Calculated properties

Q: What does HSE06-D3(BJ)//r²SCAN+rVV10 give for the etch step (*CH2)2(*O)SiF + CH3F(g) → (*CH2)(*O)SiF2 + *CH2(CH3) (CH3F breaking the Si-C back bond; CH2 in place of two of the site's O neighbours) on hydroxylated low-cristobalite SiO$_2$(101) with 4.9 non-geminal silanols per nm² (1.63 nm² cell) (remark: not checked against measurements)?
A: The adsorption energy before reaction (negative if bound) is -0.42 eV, the reaction energy (from the separated reactants to the product) is 1.35 eV and the reaction energy (from the separated reactants to the product, at the best site found) is -1.21 eV.

Q: What does ωB97X-D3(BJ) give for the TS of the ligand exchange Si(CH$_3$)$_4$(g) + SiH$_2$Cl$_2$(g) → SiCl(CH$_3$)$_3$(g) + SiH$_2$ClCH$_3$(g) (singlet path)?
A: The Si-C distance (breaking bond) is 2.24 Å, the Si-C Mayer bond order (breaking bond) is 0.45, the Si-Cl distance (breaking bond) is 2.41 Å, the Si-Cl Mayer bond order (breaking bond) is 0.58, the Si-Cl distance (forming bond) is 2.70 Å and the Si-Cl Mayer bond order (forming bond) is 0.36.